Computed values

Compound & System & Method & Remark & Result \\
\hline
an O vacancy near the interface of Al2O3 on Ge(001) & 0.6 Å into the amorphous Al2O3 from interface 2, the lower (001) face of Ge against Al2O3, at a site bonded to 1 Al + 2 Ge & TASK & one site in one model; a metastable level in HSE06; includes a wider rearrangement of the stack; not converged with the cell's size; the same calculation in HSE06 missed its lab check & ε(-1/-2) − E_VBM, Ge 0.07 eV \\
regular Ge-Ge bond near the Ge(001)/GeO2 interface (nitrided GeO2) & distance to interface 2 = 0.1 Å, in a-GeO2, nearest neighbors 3 × Ge, 1 × O & r2SCAN & one site in one model; one charge is only metastable; the same calculation in HSE06 missed its lab check & ε(0/-2) − E_VBM, Ge 0.96 eV \\
missing Ge atom close to the HfO2/Ge(001) heterointerface & in Ge, 3.2 Å from interface 1 (upper Ge(001) face in contact with HfO2), site coordinated by 4 Ge & HSE06 & one site in one model; includes a wider rearrangement of the stack; an unsure charge correction; this method missed its lab check & ε(+2/+1) − E_VBM, Ge 0.55 eV; (+2/+1) charge transition level below the CBM of Ge 0.11 eV; (+2/+1) charge transition level above the VBM of amorphous HfO2 2.40 eV; (+2/+1) charge transition level below the CBM of amorphous HfO2 3.15 eV \\